First-principles data

Compound, Symmetry, Case, Functional, Remark, Result
LaRh2Zn5, Immm, "Ga substituting for Zn (9-fold site), 1 in 20", HSE06, -, D(E) averaged from about 0.4 eV below to about 0.4 eV above EF 0.391 states/eV per atom
Mo₂Co₂Ni₃Si₈, R3m, -, HSE06, -, D(E) averaged from about 0.4 eV below to about 0.4 eV above EF 0.310 states/eV per atom
Y₄Ir₄Ga, C2/m, "neutral native Ir interstitial (Irᵢ), 27-atom cell", HSE06, -, D(E) averaged from about 0.4 eV below to about 0.4 eV above EF 0.408 states/eV per atom
Ba₄CaSn₃O₁₂, Im-3m, "neutral Ca antisite on the Sn site (CaSn), 40-atom cell", optB88-vdW, -, D(E) averaged from about 0.4 eV below to about 0.4 eV above EF 0.839 states/eV per atom
FeCo7Pd4, P3m1, "Zn substituting for Co (site 1 of 7), 14.3% Zn", r²SCAN, -, D(E) averaged from about 0.4 eV below to about 0.4 eV above EF 0.733 states/eV per atom; spin polarisation of the electronic states near the Fermi level -59.39 %; total spin moment ms of the cell 15.38 μ_B; highest spin magnetic moment among all atomic sites 2.957 μ_B
MnPt₂Al₄, R-3m, "neutral native Al interstitial (Alᵢ), 28-atom cell", PBEsol, -, D(E) averaged from about 0.4 eV below to about 0.4 eV above EF 0.511 states/eV per atom; spin polarisation of the electronic states near the Fermi level -48.04 %; total spin moment ms of the cell 4.403 μ_B; highest spin magnetic moment among all atomic sites 1.619 μ_B
Zr3MoAl2N2, P3m1, "V substituting for Zr (site 1 of 3), 1 in 12", HSE06, -, D(E) averaged from about 0.4 eV below to about 0.4 eV above EF 0.354 states/eV per atom
TaPd12Sn3, P4/mmm, "Ga substituting for Sn (site 2 of 2), 1 in 6", r²SCAN, -, D(E) averaged from about 0.4 eV below to about 0.4 eV above EF 0.223 states/eV per atom
Hf₄S₄Se₃Te, P3m1, "Cl-on-S substitution (ClS) (site 1 of 4), 1 in 12", HSE06+D3(BJ), -, D(E) averaged from about 0.4 eV below to about 0.4 eV above EF 0.210 states/eV per atom
Ca₂Pt₃Sb, R-3m, "neutral Sb antisite on the Pt site (SbPt), 24-atom cell", HSE06, -, D(E) averaged from about 0.4 eV below to about 0.4 eV above EF 0.321 states/eV per atom
MgCu₅, P6/mmm, -, PBEsol, -, D(E) averaged from about 0.4 eV below to about 0.4 eV above EF 0.333 states/eV per atom
Pd₈Si₂S, C2/m, -, TM, -, D(E) averaged from about 0.4 eV below to about 0.4 eV above EF 0.421 states/eV per atom
CuIrCl₆, C2/m, -, optB88-vdW, -, D(E) averaged from about 0.4 eV below to about 0.4 eV above EF 0.832 states/eV per atom; spin polarisation of the electronic states near the Fermi level -6.47 %; highest spin magnetic moment among all atomic sites 0.227 μ_B
Ti2AgAl3, P3m1, "neutral Ti-on-Ag antisite, 24-atom cell", LDA (VWN), -, D(E) averaged from about 0.4 eV below to about 0.4 eV above EF 0.815 states/eV per atom
V₃S₄, P6₃/m, "Mn-on-vanadium substitution (Mn(V)), 1 in 12", r²SCAN, "doubtful: the cells may be in different spin or electronic states, so their differences needn't come from the stated change", D(E) averaged from about 0.4 eV below to about 0.4 eV above EF 0.570 states/eV per atom
Sc₃Ni₈In, P3m1, -, vdW-DF3-opt1, -, D(E) averaged from about 0.4 eV below to about 0.4 eV above EF 0.831 states/eV per atom